Computed values

Within r2SCAN-D4//ωB97X-D3(BJ), the gas-phase dissociative electron attachment e⁻ + S(OH)(OtBu) → S(OtBu)⁻ + OH (remark: not checked against measurements) is found to have a 0 K thermochemical limit for the reaction of 1.49 eV. Within DD-r2SCAN, an indium monovacancy complexed with nitrogen on the oxygen site in bixbyite indium oxide (In site with O coordination number 6 and average bond distance 2.19 Å, supercell moment 1 μB for charge +1, 2 μB for charge 0, metastable atomic arrangement for charge +1) (remark: one charge is never the lowest (negative U); the host also self-traps holes; from an extrapolated curve; such barriers missed their lab check, and real ones can be far lower) is found to have a classical barrier for hole capture at charge state 0 (configuration-coordinate diagram) of 0.11 eV and a ΔEb for h⁺ capture (Marcus), initial charge state 0 of 0.04 eV. Within r2SCAN+rVV10, a freestanding (001)-oriented HfO2 thin film 6 cation layers thick, cut from the ferroelectric orthorhombic Pca2_1 phase (polar axis along c, 1×2 supercell (52 Å²) with 2 OH⁻ adsorbed on the positive surface and 2 H⁺ on the negative, 1 Zr substituting for Hf in the positive surface's outermost cation layer) (remark: not checked against measurements) is found to have a mean Δ bond vector, doped vs undoped, cation layer 1 from the positive end of the polarization of 0.03 Å, a mean Δ bond vector, doped vs undoped, cation layer 2 from the positive end of the polarization of 0.02 Å, a mean Δ bond vector, doped vs undoped, cation layer 3 from the positive end of the polarization of 0.01 Å, a mean Δ bond vector, doped vs undoped, cation layer 4 from the positive end of the polarization of 0.00 Å, a mean Δ bond vector, doped vs undoped, cation layer 5 from the positive end of the polarization of 0.00 Å and a mean Δ bond vector, doped vs undoped, cation layer 6 from the positive end of the polarization of 0.00 Å. a free-standing (110) film of 6 cation layers cut from rutile (P42/mnm) TiO2 (2×1 cell, bare, doped with 2 Gd for Ti and 1 O vacancy per 38 Å² cell, dopants in the second cation layer) was studied in PBEsol on r2SCAN+rVV10 geometries (remark: the same calculation in r2SCAN+rVV10 missed its lab check), where its segregation energy referenced to dopants in the middle of the film (negative when segregation is favored) equals -0.234 eV per Gd. Within r2SCAN+rVV10 on rev-vdW-DF2 geometries, an ordered monolayer of the amine C8H19N (R-NH2 → RNH2*, R = octyl) on bare Re(0001) surface (coverage 3.81 molecules nm⁻², 1 per surface cell) (remark: this kind of calculation missed its lab check; such changes were mostly too negative) is found to have a change in work function after coating (Δφ) of -2.73 eV. the gas-phase conversion of W(OH)3Cl3 to W(OH)4Cl2 via protonolysis by H2O with release of HCl was studied in PW6B95-D3(BJ)//ωB97X-D3(BJ) (remark: the same calculation in ωB97M-V missed its lab check on activation energies; a lower saddle may exist), where its activation enthalpy at 298 K relative to the separated reactants on the singlet surface equals 54.4 kJ mol⁻¹. Within HSE06 hybrid DFT, interstitial hydrogen complexed with niobium on the zirconium site in monoclinic zirconia (P21/c) (charge -1, spin 1/2, about C1 symmetry, nucleus: O with 2 Zr at 2.03 to 2.14 Å and 1 Nb at 2.08 Å, 2.08 Å from the atom with the most spin) is found to have a ¹⁷O A-tensor eigenvalue of smallest magnitude of -2.93 MHz, a ¹⁷O principal hyperfine coupling constant (middle by magnitude) of 7.17 MHz, a principal component of A(¹⁷O) with the largest absolute value of 8.23 MHz and a core spin-polarisation contribution to A_iso(¹⁷O) of 1.20 MHz. The removal of one surface atom as GeBr4(g) on partially Br-substituted Ge(111):H (one H per top Ge atom, 7.2 H nm⁻² exchanged for Br) (periodic surface cell, 1.25 nm² in area) was studied in HSE06//r2SCAN+rVV10 (remark: not checked against measurements; an upper bound), where its lowest-energy removal cost among the sites examined, any ligands taken off the surface equals 4.48 eV.